1. amorphous Ge37As17Se46: HSE06 (remark: a learned potential made the glass) computed electronic gap not counting tail states 1.82 eV
2. amorphous Ti74La26 oxide: r2SCAN+rVV10 (remark: a learned potential made the glass) volumetric mass density 4.662 g/cm³, Young's modulus 101 GPa, average number of nearest neighbors per cation 6.14, mean nearest-neighbour bond distance 2.126 angstrom, energy of formation ΔEf -3.47 eV atom⁻¹
3. a-HfYSiON (21.9 at.% Hf, 12.4 at.% Y, 3.4 at.% Si, 48.6 at.% O and 13.7 at.% N): r2SCAN with HSE06's shift (remark: a learned potential made the glass) computed Tauc gap 4.05 eV, index of refraction at 633 nm 2.157
4. amorphous In85Zn15 oxide: r2SCAN with HSE06's shift (remark: a learned potential made the glass) index of refraction at 633 nm 2.151
5. a-HfAlSiON (21.4 at.% Hf, 11.5 at.% Al, 5.4 at.% Si, 43.9 at.% O and 17.9 at.% N): r2SCAN (remark: a learned potential made the glass) static relative permittivity 15.3
6. amorphous lanthanum zirconium yttrium silicon oxide (La0.49Zr0.31Y0.11Si0.09O1.7): r2SCAN (remark: a learned potential made the glass) static relative permittivity 21.9
7. amorphous Si79Sr16Mg5 oxynitride with 54% N: r2SCAN+rVV10 (remark: a learned potential made the glass) volumetric mass density 3.080 g/cm³, Young's modulus 132 GPa, average number of nearest neighbors per cation 4.55, mean nearest-neighbour bond distance 1.982 angstrom, energy of formation ΔEf -1.97 eV atom⁻¹
8. a-Se-Te-Ge (31 at.% Te and 26 at.% Ge, balance Se): r2SCAN with HSE06's shift (remark: a learned potential made the glass) index of refraction at 1550 nm 2.948
9. amorphous Hf93Pb7 oxide: r2SCAN (remark: a learned potential made the glass) static relative permittivity 19.5
10. amorphous La73Ba17Hf10 oxide: r2SCAN with HSE06's shift (remark: a learned potential made the glass) computed Tauc gap 4.75 eV, index of refraction at 633 nm 2.042
11. amorphous zinc gallium aluminum tin oxide (Zn0.35Ga0.32Al0.22Sn0.11O1.38): r2SCAN+rVV10 (remark: a learned potential made the glass) volumetric mass density 5.114 g/cm³, Young's modulus 119 GPa, average number of nearest neighbors per cation 4.63, mean nearest-neighbour bond distance 1.931 angstrom, energy of formation ΔEf -2.12 eV atom⁻¹
12. a-Te-Se-Si-In (23 at.% Se, 22 at.% Si and 13 at.% In, balance Te): r2SCAN with HSE06's shift (remark: a learned potential made the glass) index of refraction at 1550 nm 2.717
13. a-SiCaON (27.9 at.% Si, 10.8 at.% Ca, 50.9 at.% O and 10.4 at.% N): r2SCAN (remark: a learned potential made the glass) static relative permittivity 8.19
14. amorphous aluminum zinc boron oxide (Al0.39Zn0.38B0.23O1.31): r2SCAN with HSE06's shift (remark: a learned potential made the glass) index of refraction at 633 nm 1.703
15. a-SiBON (28.3 at.% Si, 7.5 at.% B, 57.2 at.% O and 7.1 at.% N): r2SCAN+rVV10 (remark: a learned potential made the glass) volumetric mass density 2.224 g/cm³, Young's modulus 67.2 GPa, average number of nearest neighbors per cation 3.77, mean nearest-neighbour bond distance 1.596 angstrom, energy of formation ΔEf -2.63 eV atom⁻¹
16. amorphous tantalum niobium silicon oxide (Ta0.54Nb0.36Si0.1O2.45): r2SCAN (remark: a learned potential made the glass) static relative permittivity 17.2
17. amorphous In63Si27Zn10 oxide: r2SCAN with HSE06's shift (remark: a learned potential made the glass) index of refraction at 633 nm 1.911
18. amorphous Ta61Zr39 oxide: r2SCAN with HSE06's shift (remark: a learned potential made the glass) computed Tauc gap 4.71 eV, index of refraction at 633 nm 2.131
19. amorphous silicon yttrium magnesium oxide (Si0.55Y0.36Mg0.09O1.73): r2SCAN (remark: a learned potential made the glass) static relative permittivity 8.95
20. a-Sb-Te (41 at.% Te, balance Sb): r2SCAN+rVV10 (remark: a learned potential made the glass) volumetric mass density 5.991 g/cm³, Young's modulus 23.8 GPa, average coordination number Z 2.77, mean nearest-neighbour bond distance 2.898 angstrom, energy of formation ΔEf 0.0473 eV atom⁻¹
21. amorphous Al53B47 oxide: r2SCAN with HSE06's shift (remark: a learned potential made the glass) computed Tauc gap 6.71 eV, index of refraction at 633 nm 1.589
22. amorphous Fe-P-B alloy (24 at.% P and 7 at.% B, balance Fe): r2SCAN (remark: a learned potential made the glass) volumetric mass density 6.842 g/cm³, average coordination number Z 11.6, mean nearest-neighbour bond distance 2.504 angstrom, energy of formation ΔEf -0.134 eV atom⁻¹
23. a-LaHfON (42.1 at.% La, 2.2 at.% Hf, 31.7 at.% O and 23.9 at.% N): r2SCAN with HSE06's shift (remark: a learned potential made the glass) computed Tauc gap 2.76 eV, index of refraction at 633 nm 2.442
24. amorphous Hf69Ta31 oxide: r2SCAN with HSE06's shift (remark: a learned potential made the glass) computed Tauc gap 5.01 eV, index of refraction at 633 nm 2.122